Within vdW-DF-cx, a (100) film of InZnZr₂ (thickness ≈ 11 Å, indexed as {110} in the underlying tetragonal cell, Sn substituted for the outermost In) is found to have a work function of 3.5 eV.
A (001) film of CaRhSn2 (about 15 Å thick, with In for the outermost Sn) was studied in HSE06, where its work function equals 4.0 eV.
Within TM, a (11-20) film of Co₂IrNi (≈8 Å thick, Co → Pt substitution at the outermost Co sites) (remark: doubtful: the cells may differ in a second way, such as a distortion that only some of them made, so their differences needn't come from the stated change) is found to have a work function of 4.8 eV.
A (001)-oriented surface of orthorhombic In₂O₅V (Cmcm) (15.4-Å-thick slab) was studied in PBEsol, where its work function equals 5.1 eV.
A (010)-oriented surface of orthorhombic HfSc₅Zn₆ (Cmmm) (14.0-Å-thick slab) was studied in PBEsol, where its work function equals 3.9 eV.
Within optPBE-vdW, a (101̄0)-oriented surface of hexagonal TaTi₂Zn₆ (P6/mmm) (12.6-Å-thick slab) is found to have a work function of 4.8 eV.
A (101)-oriented surface of tetragonal GaRuSr (P4/nmm) (15.1-Å-thick slab) was studied in LDA, where its work function equals 4.0 eV.
Within PBEsol, a (001) film of LaRuSn (about 10 Å thick (on the ordered crystal's own axes), with Y for the outermost La) is found to have a work function of 3.3 eV.